With GGA-PBEsol, we obtain for In2ClBr (R-3m) (remark: doubtful) a hole mass (harmonic mean over directions) of 0.239 m_e.